a-SiO2 with 4.1 F/nm², ligand transfer F* + Al(C2H5)3 → C2H5* + AlF(C2H5)2, which hands C2H5 to a top Si atom (originally bonded to 3 O and 1 F), 1.45 nm^2 surface supercell | rev-vdW-DF2//r²SCAN+rVV10 (remark: r2SCAN+rVV10 missed its lab check on barriers; a higher saddle may lie on the way; one patch of a glass that a learned potential made; the surface is metastable, as it has a lower form) | activation energy Ea, referenced to the adsorbed state: 0.86 eV | transition-state energy vs. reactants at infinite separation: 0.28 eV | reverse activation energy from the adsorbed products: 1.38 eV